Calculated properties

Within LAK on r2SCAN geometries, an O atom (bonded to 4 Ga at 1.87 to 2.32 Å) in am-Ga2O3 (no defects, quench #1) (remark: such values missed their lab check; a learned potential made the glass; the sign means little, as η is near 1) is found to have a quadrupole coupling C_Q of ¹⁷O of -2.11 MHz.